First-principles data

PBEsol predicts that a (100)-oriented Pt2Ge3 surface (Pnma, no. 62) (8.2-Å-thick slab) has a mean distance to the nearest neighbour of 2.463 Å, a distance between the film's outermost nuclei of 7.892 Å and a shortest distance between two atoms of 2.418 Å. rev-vdW-DF2 gives a sheet of CoNiBr4 (C2/m) (2 layers) a net moment of 0.81 μB per atom.